a device simulation on DFT inputs predicts that HgCdBr4 [R-3m] (wavelength: 355, thickness: 2000, diameter: 50, bias: 3, gap: HSE06, bands: semilocal, hole mobility: 2.1) (remark: with an input set by hand) has a μ_p in the photodiode of 2.1 cm2/V·s.
AMSET (on r2SCAN's bands) predicts that ZnSn2O5 [Cmcm] (wavelength: 355, thickness: 2000, diameter: 80, bias: 5, gap: HSE06, bands: semilocal, electron mobility: 20, permittivity: 40, shift: -0.38) (remark: with an input set by hand) has a μ_p in the photodiode of 7.1 cm2/V·s.